DFT results

crystal	case	method	remark	energy of reaction with all species adsorbed separately [eV]
CCHCHCHC* → CHCHCHC* + C* on N-precovered Ir(111) (3.9 N/nm²)	1.03 nm² cell	RPBE//rev-vdW-DF2	not checked against measurements	1.43